Computed values

aqueous-phase scission of the scandium–oxygen bond in ScCl2(H2O)-OSc(OH)2(H2O) (a molecular model for Sc2O3) by H3PO4, 3 additional explicit water molecules, 1 M etchant, pathway in which the metal first binds the incoming group; ωB97M-V/SMD//B3LYP-D4 (remark: this method missed its lab check; the change with temperature is unreliable; the metal has fewer neighbors than in many solids, so may react far more easily than its film; the metal may hold too few waters; ωB97M-V's barriers on metals are below measured ones; forms with a further bridge, which can be much lower, were left out); Gibbs energy of activation at 80 °C taken as the largest increase from the reactants or any preceding minimum: 48.1 kJ mol⁻¹; log₁₀(k_TST/s⁻¹) per bond (80 °C, [etchant] = 1 M): 5.8; Gibbs energy of activation at 160 °C taken as the largest increase from the reactants or any preceding minimum: 50.8 kJ mol⁻¹; log₁₀(k_TST/s⁻¹) per bond (160 °C, [etchant] = 1 M): 6.8
baddeleyite-type HfO2, barium-nitrogen pair (Ba_Hf–N_O), charge +2, spin 1/2, on the O site with 3 Hf at a mean 2.08 Å, about C1 symmetry, nucleus: O with 3 Hf at 2.10 to 2.16 Å, 2.65 Å from the atom with the most spin; HSE06; ¹⁷O HFC principal value Aii (lowest in magnitude): -0.20 MHz; oxygen-17 hyperfine interaction tensor eigenvalue with the middle absolute value: -0.41 MHz; ¹⁷O principal hyperfine coupling constant (largest in magnitude): -8.78 MHz; core correction A1c to the ¹⁷O Fermi-contact hyperfine coupling: 2.02 MHz
α-cristobalite SiO2(101) with 4.9 single silanols per nm², reaction O-Sb(OEt)2* + H → O-Sb(OEt)* + EtOH (ligand's removal by a hydrogen atom; following O-H* + Sb(OEt)3 → O-Sb(OEt)2* + EtOH; the grafted Sb is bonded to one O of the surface), 1.63 nm² cell; rev-vdW-DF2//r2SCAN+rVV10 (remark: not checked against measurements; a lower path may exist); Ea from the adsorbed state: 0.27 eV; apparent activation energy (TS relative to the separated reactants): 0.20 eV; Eb,rev referenced to the adsorbed products: 1.90 eV; overall barrier height, largest energy difference between any state and a later, higher one, counting desorption: 0.82 eV
the gas-phase dissociative electron attachment e⁻ + Hf(NH2)3(NMe2) → Hf(NH2)3⁻ + NMe2; CCSD(T)//ωB97X-D3(BJ) (remark: not checked against measurements); thermochemical threshold Eth(0 K): 3.66 eV
wurtzite GaN, gallium-site potassium (K_Ga), charge +1, spin 3/2, about Cs symmetry, nucleus: Ga with 4 N at 1.92 to 1.96 Å, 1.96 Å from the atom with the most spin, mean of 2 alike; HSE06 (remark: a state with opposed spins is lower; the ground state is unsure; the isotropic part lacks core polarization); isotropic hyperfine parameter a(⁶⁹Ga): -27.5 MHz; Ga-69 dipolar hyperfine constant A_dip (A∥ = A_iso + 2A_dip): 0.83 MHz
reaction Ir(CH2CHCHCH2)(Cp)* + O* → Ir(cyclo[CCHCHCHCH])(CH2CHCHCH2)* + OH* on Ir(111); harmonic transition-state theory on RPBE//rev-vdW-DF2 (remark: an adsorbate's ring lies on the surface, and has nearly left its metal; a lower path, on which other bonds change too, may exist); log₁₀(k_−1/s⁻¹), reverse step, per site with θ = 1 for each reacting adsorbate, T = 300 °C: -4.7
reaction NiCp(NO)* → Ni(NO)* + (Cp)* on Al/Ni-terminated NiAl(110) precovered with 12.8 Al per nm², supercell area of 0.94 nm²; rev-vdW-DF2 (remark: this method missed its lab check on clean surfaces' barriers; the surface itself rearranges); reaction barrier measured from the adsorbed reactant: 0.01 eV; transition-state energy relative to the gas-phase reactant: -3.28 eV
bare Ru(0001) surface, band of the Ta-N stretch of N bonded to two C and Ta (2 modes per cell) at the reacting site after the step Ta(NMe2)5 → Ta(NMe2)4* + NMe2*, 1.0 nm² surface cell; r2SCAN+rVV10 (remark: such values missed their lab check in r2SCAN+rVV10; the product may have lower forms); harmonic wave number of the lowest-energy mode in the band: 308 cm⁻¹; position of the band's highest-lying mode in the harmonic approximation: 316 cm⁻¹